diamond cubic silicon, vacancy–hydrogen defect pair (V$_\text{Si}$–H$_\text{i}$), net spin 0 μB at charge +1 and 1 μB at charge 0
functional: hybrid DFT (HSE06)
offset ΔQ of the potential energy curve minima for charge states +1 and 0: 1.87 amu^½ Å
largest atomic displacement between the +1 and 0 charge states: 0.21 Å

β-silicon nitride in P6$_3$/m, silicon interstitial, net spin 1 μB at charge -3 and 0 μB at charge -4, in a metastable form at charge -3
functional: hybrid DFT (HSE06)
remark: an unsure charge correction
offset ΔQ of the potential energy curve minima for charge states -3 and -4: 1.88 amu^½ Å
largest atomic displacement between the -3 and -4 charge states: 0.20 Å

monoclinic hafnium dioxide in P2$_1$/c, tungsten on the hafnium site, net spin 2 μB at charge 0 and 3 μB at charge -1
functional: HISS
offset ΔQ of the potential energy curve minima for charge states 0 and -1: 3.67 amu^½ Å
largest atomic displacement between the 0 and -1 charge states: 0.33 Å

wurtzite GaN in P63mc, interstitial W, net spin 2 μB at charge +2 and 1 μB at charge +1, in a metastable form at charge +1
functional: hybrid DFT (HSE06)
offset ΔQ of the potential energy curve minima for charge states +2 and +1: 2.32 amu^½ Å
largest atomic displacement between the +2 and +1 charge states: 0.17 Å